At the PET-MAD-S 1.6 (machine-learned potential) level, K2 O6 Sb1 Ta1 (space group #123) shows a lowest Γ-point phonon frequency excluding acoustic modes (imaginary reported as negative) of 36.18 cm^-1.

At the MACE-MPA-0 (machine-learned potential) level, MnPt3O8 (space group C2/m) shows a lowest Γ-point phonon frequency excluding acoustic modes (imaginary reported as negative) of 128.5 cm^-1.

At the MACE-MPA-0 (machine-learned potential) level, Co1 Fe2 Pt1 (space group #38) shows a lowest Γ-point phonon frequency excluding acoustic modes (imaginary reported as negative) of 88.82 cm^-1.

According to PBEsol, Al1 Ir1 Ru1 Ti1 (space group #99) has a lowest Γ-point phonon frequency excluding acoustic modes (imaginary reported as negative) of 144.4 cm^-1.